Cu2ZnSnS2Se2 in C2
functional: SevenNet-l3i5 (machine-learned potential)
polycrystalline shear modulus in the Voigt-Reuss-Hill approximation: 20.39 GPa
E_Hill: 55.15 GPa
Poisson's ratio (Voigt–Reuss–Hill average): 0.353
longitudinal sound velocity vl (polycrystalline): 4.227 km s⁻¹
vt (polycrystal): 2.017 km s⁻¹
Debye temperature from elastic wave velocities: 240.7 K

TiNb2Ga in P4/mmm
functional: r2SCAN
ρλ along the c-axis: 13.80 10⁻¹⁶ Ω m²

InAl4N5 in R-3m, at 12 GPa
functional: r2SCAN
lattice constant a: 2.899 Å
cell parameter along the c axis: 35.91 Å
volumetric mass density: 5.582 g cm⁻³
avg. NN distance rNN: 2.035 Å
minimum first-shell distance around N: 1.999 Å
maximum distance from N to its first-shell neighbors: 2.223 Å

Ca6SeTe3S2 in C2
functional: PBEsol
V/N: 27.2 Å³ per atom